When GdTaO4 (space group Cmc21) is calculated with r2SCAN, the enthalpy of formation is -3.44 eV per atom. We ran r²SCAN+U on Li3Nb4VO12 (space group P1) and found that its maximum ρλ over the transport axes is 75.2 ×10⁻¹⁶ Ω m² and its spin polarization of the current is -97 %. We ran r2SCAN on Rb2Cu3ZnF12 (space group R-3m) and found that its magnetization is 0.070 T and its spin polarisation at the Fermi level is 52 %. We ran r2SCAN on SrAu9Sn2 (space group R-3m) and found that its average atomic basin volume of strontium from Bader analysis is 19.0 Å³, its average atomic basin volume of gold from Bader analysis is 21.1 Å³ and its average atomic basin volume of tin from Bader analysis is 23.3 Å³. When C16H19ClFN (space group P-1) is calculated with r²SCAN+rVV10, the chlorine 3p occupation number per atom is 5.7, the chlorine 3p band centre (filled states only, valence band top at zero) is -0.27 eV, the fluorine 2p occupation number per atom is 5.4 and the fluorine 2p band centre (filled states only, valence band top at zero) is -4.55 eV. We ran r2SCAN on PbCrPa2O8 (space group Cmmm) and found that its band-gap shift per unit pressure is -4.1 meV/GPa, its theoretical band-gap deformation potential dE_g/d ln V is 0.60 eV, its theoretical change in the smallest direct energy gap per unit volumetric strain is 0.03 eV, its d ln M/d ln V is 0.05 and its modulus of hydrostatic compression is 145 GPa. We ran r2SCAN on Ca3Ta3WN8 (space group R-3m) and found that its average atomic basin volume of calcium from Bader analysis is 11.5 Å³, its average atomic basin volume of tantalum from Bader analysis is 10.4 Å³, its average atomic basin volume of tungsten from Bader analysis is 10.6 Å³ and its average atomic basin volume of nitrogen from Bader analysis is 13.9 Å³. When MgNi4In (space group F-43m) is calculated with r2SCAN, the nickel 3d occupation number per atom is 8.9, the occupied Ni 3d band centre relative to E_F is -1.82 eV, the indium 5s occupation number per atom is 1.4, the occupied In 5s band centre relative to E_F is -6.66 eV, the indium 5p occupation number per atom is 2.7 and the occupied In 5p band centre relative to E_F is -3.97 eV.